SiI₂/C54-TiSi₂(111) (Si-terminated)
functional: rev-vdW-DF2
remark: this method missed its lab check on binding energies; some starts fell apart, so it may be short-lived
adsorption Gibbs free energy ΔG_ads(T, p) at T = 200 °C and p = 10 Pa, harmonic approximation: -0.86 eV
adsorption Gibbs free energy ΔG_ads(T, p) at T = 300 °C and p = 10 Pa, harmonic approximation: -0.59 eV
adsorption Gibbs free energy ΔG_ads(T, p) at T = 400 °C and p = 10 Pa, harmonic approximation: -0.32 eV

cyclo[CH₂CH₂CH₂CH₂CHCH] surface species on iridium (211)
functional: optB88-vdW//rev-vdW-DF2
remark: the same calculation in rev-vdW-DF2 missed its lab check on binding energies
adsorption Gibbs free energy ΔG_ads(T, p) at T = 200 °C and p = 10 Pa, harmonic approximation: -0.76 eV
adsorption Gibbs free energy ΔG_ads(T, p) at T = 300 °C and p = 10 Pa, harmonic approximation: -0.50 eV
adsorption Gibbs free energy ΔG_ads(T, p) at T = 400 °C and p = 10 Pa, harmonic approximation: -0.23 eV

Ti(N(CH3)2)4 adsorbed on Al-terminated γ-TiAl(110)
functional: rev-vdW-DF2
remark: this method missed its lab check on binding energies
adsorption Gibbs free energy ΔG_ads(T, p) at T = 200 °C and p = 10 Pa, harmonic approximation: 0.28 eV
adsorption Gibbs free energy ΔG_ads(T, p) at T = 300 °C and p = 10 Pa, harmonic approximation: 0.66 eV
adsorption Gibbs free energy ΔG_ads(T, p) at T = 400 °C and p = 10 Pa, harmonic approximation: 1.02 eV

CH₃NCH₂ adsorbed on the Mo(110) surface
functional: rev-vdW-DF2
remark: this method missed its lab check on binding energies
adsorption Gibbs free energy ΔG_ads(T, p) at T = 200 °C and p = 10 Pa, harmonic approximation: -1.35 eV
adsorption Gibbs free energy ΔG_ads(T, p) at T = 300 °C and p = 10 Pa, harmonic approximation: -1.08 eV
adsorption Gibbs free energy ΔG_ads(T, p) at T = 400 °C and p = 10 Pa, harmonic approximation: -0.81 eV

I2 on the Si-terminated (10-12) surface of NbSi₂
functional: rev-vdW-DF2
remark: this method missed its lab check on binding energies; some starts fell apart, so it may be short-lived
adsorption Gibbs free energy ΔG_ads(T, p) at T = 200 °C and p = 10 Pa, harmonic approximation: 0.40 eV
adsorption Gibbs free energy ΔG_ads(T, p) at T = 300 °C and p = 10 Pa, harmonic approximation: 0.63 eV
adsorption Gibbs free energy ΔG_ads(T, p) at T = 400 °C and p = 10 Pa, harmonic approximation: 0.86 eV

SiI3OC(CH3)(CHC(CH3)(O)) adsorbed on Ru/Si-terminated CsCl-type RuSi(110)
functional: r2SCAN+rVV10//rev-vdW-DF2
remark: the same calculation in rev-vdW-DF2 missed its lab check on binding energies; a lower, chelated state may have been missed
adsorption Gibbs free energy ΔG_ads(T, p) at T = 200 °C and p = 10 Pa, harmonic approximation: -0.16 eV
adsorption Gibbs free energy ΔG_ads(T, p) at T = 300 °C and p = 10 Pa, harmonic approximation: 0.18 eV
adsorption Gibbs free energy ΔG_ads(T, p) at T = 400 °C and p = 10 Pa, harmonic approximation: 0.51 eV

CH2CHCCH adsorbed on Al/Ir-terminated IrAl(110)
functional: r2SCAN+rVV10//rev-vdW-DF2
remark: the same calculation in rev-vdW-DF2 missed its lab check on binding energies
adsorption Gibbs free energy ΔG_ads(T, p) at T = 200 °C and p = 10 Pa, harmonic approximation: -1.85 eV
adsorption Gibbs free energy ΔG_ads(T, p) at T = 300 °C and p = 10 Pa, harmonic approximation: -1.54 eV
adsorption Gibbs free energy ΔG_ads(T, p) at T = 400 °C and p = 10 Pa, harmonic approximation: -1.23 eV

CO on the Si-terminated (110) surface of Mo₃Si
functional: r2SCAN+rVV10//rev-vdW-DF2
remark: the same calculation in rev-vdW-DF2 missed its lab check on binding energies
adsorption Gibbs free energy ΔG_ads(T, p) at T = 200 °C and p = 10 Pa, harmonic approximation: -0.56 eV
adsorption Gibbs free energy ΔG_ads(T, p) at T = 300 °C and p = 10 Pa, harmonic approximation: -0.33 eV
adsorption Gibbs free energy ΔG_ads(T, p) at T = 400 °C and p = 10 Pa, harmonic approximation: -0.11 eV

RhH(PF3)4 adsorbed on Si-terminated MnP-type RhSi(011) (axes b < a < c)
functional: r2SCAN+rVV10//rev-vdW-DF2
remark: the same calculation in rev-vdW-DF2 missed its lab check on binding energies
adsorption Gibbs free energy ΔG_ads(T, p) at T = 200 °C and p = 10 Pa, harmonic approximation: 0.56 eV
adsorption Gibbs free energy ΔG_ads(T, p) at T = 300 °C and p = 10 Pa, harmonic approximation: 0.84 eV
adsorption Gibbs free energy ΔG_ads(T, p) at T = 400 °C and p = 10 Pa, harmonic approximation: 1.11 eV

H₂ adsorbed on the Rh(211) surface
functional: RPBE//rev-vdW-DF2
remark: the same calculation in rev-vdW-DF2 missed its lab check on binding energies
adsorption Gibbs free energy ΔG_ads(T, p) at T = 200 °C and p = 10 Pa, harmonic approximation: 0.54 eV
adsorption Gibbs free energy ΔG_ads(T, p) at T = 300 °C and p = 10 Pa, harmonic approximation: 0.72 eV
adsorption Gibbs free energy ΔG_ads(T, p) at T = 400 °C and p = 10 Pa, harmonic approximation: 0.91 eV

CH3CHCH2 adsorbed on Si-terminated IrSi(011) (axes b < a < c)
functional: optB88-vdW//rev-vdW-DF2
remark: the same calculation in rev-vdW-DF2 missed its lab check on binding energies
adsorption Gibbs free energy ΔG_ads(T, p) at T = 200 °C and p = 10 Pa, harmonic approximation: 0.27 eV
adsorption Gibbs free energy ΔG_ads(T, p) at T = 300 °C and p = 10 Pa, harmonic approximation: 0.55 eV
adsorption Gibbs free energy ΔG_ads(T, p) at T = 400 °C and p = 10 Pa, harmonic approximation: 0.83 eV

H₂ adsorbed on the Ru(10-15) surface
functional: optB88-vdW//rev-vdW-DF2
remark: the same calculation in rev-vdW-DF2 missed its lab check on binding energies
adsorption Gibbs free energy ΔG_ads(T, p) at T = 200 °C and p = 10 Pa, harmonic approximation: 0.36 eV
adsorption Gibbs free energy ΔG_ads(T, p) at T = 300 °C and p = 10 Pa, harmonic approximation: 0.54 eV
adsorption Gibbs free energy ΔG_ads(T, p) at T = 400 °C and p = 10 Pa, harmonic approximation: 0.73 eV

Al(CH3CH(CH2)CH3)2Cp adsorbed on Al-terminated Al3Ta(110)
functional: r2SCAN+rVV10//rev-vdW-DF2
remark: the same calculation in rev-vdW-DF2 missed its lab check on binding energies; some starts fell apart, so it may be short-lived
adsorption Gibbs free energy ΔG_ads(T, p) at T = 200 °C and p = 10 Pa, harmonic approximation: 0.39 eV
adsorption Gibbs free energy ΔG_ads(T, p) at T = 300 °C and p = 10 Pa, harmonic approximation: 0.71 eV
adsorption Gibbs free energy ΔG_ads(T, p) at T = 400 °C and p = 10 Pa, harmonic approximation: 1.02 eV

NH₃ adsorbed on the Ni(111) surface
functional: RPBE//rev-vdW-DF2
remark: the same calculation in rev-vdW-DF2 missed its lab check on binding energies
adsorption Gibbs free energy ΔG_ads(T, p) at T = 200 °C and p = 10 Pa, harmonic approximation: 0.64 eV
adsorption Gibbs free energy ΔG_ads(T, p) at T = 300 °C and p = 10 Pa, harmonic approximation: 0.86 eV
adsorption Gibbs free energy ΔG_ads(T, p) at T = 400 °C and p = 10 Pa, harmonic approximation: 1.07 eV

MoOCl3 adsorbed on Si-terminated tetragonal MoSi2(112)
functional: rev-vdW-DF2
remark: this method missed its lab check on binding energies; some starts fell apart, so it may be short-lived
adsorption Gibbs free energy ΔG_ads(T, p) at T = 200 °C and p = 10 Pa, harmonic approximation: -1.61 eV
adsorption Gibbs free energy ΔG_ads(T, p) at T = 300 °C and p = 10 Pa, harmonic approximation: -1.30 eV
adsorption Gibbs free energy ΔG_ads(T, p) at T = 400 °C and p = 10 Pa, harmonic approximation: -0.99 eV

CH₃CH(CH₃)CH₃ adsorbate on the Hf/N-terminated HfN(100) facet
functional: rev-vdW-DF2
remark: this method missed its lab check on binding energies; the program warned about an electronic state
adsorption Gibbs free energy ΔG_ads(T, p) at T = 200 °C and p = 10 Pa, harmonic approximation: 0.71 eV
adsorption Gibbs free energy ΔG_ads(T, p) at T = 300 °C and p = 10 Pa, harmonic approximation: 0.94 eV
adsorption Gibbs free energy ΔG_ads(T, p) at T = 400 °C and p = 10 Pa, harmonic approximation: 1.16 eV

TaCl₅ on the Si-terminated (10-12) surface of TaSi₂
functional: r2SCAN+rVV10//rev-vdW-DF2
remark: the same calculation in rev-vdW-DF2 missed its lab check on binding energies
adsorption Gibbs free energy ΔG_ads(T, p) at T = 200 °C and p = 10 Pa, harmonic approximation: -0.39 eV
adsorption Gibbs free energy ΔG_ads(T, p) at T = 300 °C and p = 10 Pa, harmonic approximation: -0.10 eV
adsorption Gibbs free energy ΔG_ads(T, p) at T = 400 °C and p = 10 Pa, harmonic approximation: 0.19 eV

SiCl3OC(CH3)(CHC(CH3)(O)) adsorbed on Si-terminated CoSi2(111)
functional: r2SCAN+rVV10//rev-vdW-DF2
remark: the same calculation in rev-vdW-DF2 missed its lab check on binding energies; a lower, chelated state may have been missed
adsorption Gibbs free energy ΔG_ads(T, p) at T = 200 °C and p = 10 Pa, harmonic approximation: -0.04 eV
adsorption Gibbs free energy ΔG_ads(T, p) at T = 300 °C and p = 10 Pa, harmonic approximation: 0.28 eV
adsorption Gibbs free energy ΔG_ads(T, p) at T = 400 °C and p = 10 Pa, harmonic approximation: 0.59 eV

HCl adsorbed on the W(110) surface
functional: r2SCAN+rVV10//rev-vdW-DF2
remark: the same calculation in rev-vdW-DF2 missed its lab check on binding energies
adsorption Gibbs free energy ΔG_ads(T, p) at T = 200 °C and p = 10 Pa, harmonic approximation: 0.55 eV
adsorption Gibbs free energy ΔG_ads(T, p) at T = 300 °C and p = 10 Pa, harmonic approximation: 0.74 eV
adsorption Gibbs free energy ΔG_ads(T, p) at T = 400 °C and p = 10 Pa, harmonic approximation: 0.94 eV

SiI₂ on δ-Ni₂Si(100), Ni-terminated, in the b < a < c axis setting
functional: RPBE//rev-vdW-DF2
remark: the same calculation in rev-vdW-DF2 missed its lab check on binding energies; a bond is so stretched that an adsorbate may be little more than its pieces
adsorption Gibbs free energy ΔG_ads(T, p) at T = 200 °C and p = 10 Pa, harmonic approximation: -1.04 eV
adsorption Gibbs free energy ΔG_ads(T, p) at T = 300 °C and p = 10 Pa, harmonic approximation: -0.77 eV
adsorption Gibbs free energy ΔG_ads(T, p) at T = 400 °C and p = 10 Pa, harmonic approximation: -0.51 eV

Cu(dmap)2 adsorbed on Al-terminated θ-CuAl2(001), dmap: 1-dimethylamino-2-propoxide
functional: optB88-vdW//rev-vdW-DF2
remark: the same calculation in rev-vdW-DF2 missed its lab check on binding energies
adsorption Gibbs free energy ΔG_ads(T, p) at T = 200 °C and p = 10 Pa, harmonic approximation: -3.31 eV
adsorption Gibbs free energy ΔG_ads(T, p) at T = 300 °C and p = 10 Pa, harmonic approximation: -3.00 eV
adsorption Gibbs free energy ΔG_ads(T, p) at T = 400 °C and p = 10 Pa, harmonic approximation: -2.70 eV

C6H6 adsorbed on Cu(111)
functional: rev-vdW-DF2
remark: this method missed its lab check on binding energies
adsorption Gibbs free energy ΔG_ads(T, p) at T = 200 °C and p = 10 Pa, harmonic approximation: 0.52 eV
adsorption Gibbs free energy ΔG_ads(T, p) at T = 300 °C and p = 10 Pa, harmonic approximation: 0.73 eV
adsorption Gibbs free energy ΔG_ads(T, p) at T = 400 °C and p = 10 Pa, harmonic approximation: 0.94 eV

CH₃CCH on the Al-terminated (100) surface of RuAl
functional: optB88-vdW//rev-vdW-DF2
remark: the same calculation in rev-vdW-DF2 missed its lab check on binding energies; the program warned about an electronic state
adsorption Gibbs free energy ΔG_ads(T, p) at T = 200 °C and p = 10 Pa, harmonic approximation: -0.50 eV
adsorption Gibbs free energy ΔG_ads(T, p) at T = 300 °C and p = 10 Pa, harmonic approximation: -0.24 eV
adsorption Gibbs free energy ΔG_ads(T, p) at T = 400 °C and p = 10 Pa, harmonic approximation: 0.01 eV

NH₃ adsorbed on the NiSi (010) facet terminated by nickel and silicon (b axis shortest, c axis longest)
functional: r2SCAN+rVV10//rev-vdW-DF2
remark: the same calculation in rev-vdW-DF2 missed its lab check on binding energies
adsorption Gibbs free energy ΔG_ads(T, p) at T = 200 °C and p = 10 Pa, harmonic approximation: -0.12 eV
adsorption Gibbs free energy ΔG_ads(T, p) at T = 300 °C and p = 10 Pa, harmonic approximation: 0.11 eV
adsorption Gibbs free energy ΔG_ads(T, p) at T = 400 °C and p = 10 Pa, harmonic approximation: 0.34 eV

AlClI₂ adsorbate on the Al/Ni-terminated NiAl(110) facet
functional: rev-vdW-DF2
remark: this method missed its lab check on binding energies; a pose with a barely broken bond is lower; some starts fell apart, so it may be short-lived
adsorption Gibbs free energy ΔG_ads(T, p) at T = 200 °C and p = 10 Pa, harmonic approximation: -0.60 eV
adsorption Gibbs free energy ΔG_ads(T, p) at T = 300 °C and p = 10 Pa, harmonic approximation: -0.34 eV
adsorption Gibbs free energy ΔG_ads(T, p) at T = 400 °C and p = 10 Pa, harmonic approximation: -0.08 eV

SiBrI₃ on Si-terminated TiSi(210) (b < c < a setting)
functional: r2SCAN+rVV10//rev-vdW-DF2
remark: the same calculation in rev-vdW-DF2 missed its lab check on binding energies; an adsorbate has partly split; some starts fell apart, so it may be short-lived
adsorption Gibbs free energy ΔG_ads(T, p) at T = 200 °C and p = 10 Pa, harmonic approximation: -0.89 eV
adsorption Gibbs free energy ΔG_ads(T, p) at T = 300 °C and p = 10 Pa, harmonic approximation: -0.63 eV
adsorption Gibbs free energy ΔG_ads(T, p) at T = 400 °C and p = 10 Pa, harmonic approximation: -0.38 eV

C₂H₄ adsorbate on the Si/Ti-terminated Ti₅Si₃(0001) facet
functional: rev-vdW-DF2
remark: this method missed its lab check on binding energies; the program warned about an electronic state
adsorption Gibbs free energy ΔG_ads(T, p) at T = 200 °C and p = 10 Pa, harmonic approximation: -0.73 eV
adsorption Gibbs free energy ΔG_ads(T, p) at T = 300 °C and p = 10 Pa, harmonic approximation: -0.47 eV
adsorption Gibbs free energy ΔG_ads(T, p) at T = 400 °C and p = 10 Pa, harmonic approximation: -0.21 eV

CH₂CHOH adsorbed on the Co(0001) surface
functional: r2SCAN+rVV10//rev-vdW-DF2
remark: the same calculation in rev-vdW-DF2 missed its lab check on binding energies
adsorption Gibbs free energy ΔG_ads(T, p) at T = 200 °C and p = 10 Pa, harmonic approximation: 0.04 eV
adsorption Gibbs free energy ΔG_ads(T, p) at T = 300 °C and p = 10 Pa, harmonic approximation: 0.31 eV
adsorption Gibbs free energy ΔG_ads(T, p) at T = 400 °C and p = 10 Pa, harmonic approximation: 0.58 eV

WF₃(ads) on Si-terminated WSi₂(112), tetragonal phase
functional: rev-vdW-DF2
remark: this method missed its lab check on binding energies; some starts fell apart, so it may be short-lived
adsorption Gibbs free energy ΔG_ads(T, p) at T = 200 °C and p = 10 Pa, harmonic approximation: -2.58 eV
adsorption Gibbs free energy ΔG_ads(T, p) at T = 300 °C and p = 10 Pa, harmonic approximation: -2.28 eV
adsorption Gibbs free energy ΔG_ads(T, p) at T = 400 °C and p = 10 Pa, harmonic approximation: -2.00 eV

CH3CN adsorbed on Al/Co-terminated CoAl(110)
functional: optB88-vdW//rev-vdW-DF2
remark: the same calculation in rev-vdW-DF2 missed its lab check on binding energies
adsorption Gibbs free energy ΔG_ads(T, p) at T = 200 °C and p = 10 Pa, harmonic approximation: -0.78 eV
adsorption Gibbs free energy ΔG_ads(T, p) at T = 300 °C and p = 10 Pa, harmonic approximation: -0.51 eV
adsorption Gibbs free energy ΔG_ads(T, p) at T = 400 °C and p = 10 Pa, harmonic approximation: -0.25 eV